DFT results

monoclinic Cd6S4TeSe (space group C2); PET-OMAD-S+D3(BJ) (machine-learned potential) (remark: doubtful: the cell and its end members may not have kept one structure); formation energy referenced to the C2/c phases of Cd3S2Se and Cd3S2Te: 2.089 meV per atom